Calculated properties

| Compound | Case | Theory | Remark | Result |
|---|---|---|---|---|
| AlAs | Ti_i | DD-RSH-CAM | a lower state may be missing; a further charge may be stable; this method missed its lab check | most positive stable charge 2 e; lowest stable charge state 0.00 e |
| methylated amorphous SiO2 (a model of SiOCH), with 2.8 Si-CH3 and 1.4 OH per nm² | HfCl4 adsorbed on a full inhibitor layer of acetic acid (bound by AcOH + OH* → C2H3O2* + H2O; 0.7 per nm²), 1.45 nm² cell | transition-state theory on optB88-vdW//r²SCAN+rVV10 | not checked against measurements; one patch of a glass that a learned potential made; the slab may have a lower form; with estimated vibrations | Arrhenius E_a for molecular desorption at 250 °C 1.09 eV; log10[k_des,mol (s⁻¹)] at 150 °C 4.1; log10[k_des,mol (s⁻¹)] at 250 °C 6.6; log10[k_des,mol (s⁻¹)] at 350 °C 8.3 |